DFT results

formula	space group	case	theory	result
Ga3In5Sb8	C2/m	-	r²SCAN	formation energy 0.01 eV/atom
Cu5Ru	P4/mmm	-	PET-OMAD-S (machine-learned potential)	lowest optical phonon at the zone centre (negative if imaginary) 80.34 cm⁻¹
Ni2Pt2Co3Mn	P-4m2	pressurized to 12 GPa	PBEsol+DMFT	calculated band gap 0.00 eV
β1-AlCu3	Fm-3m	(110) in-plane biaxial strain of -0.75%	WC	volume 11.9 Å³/atom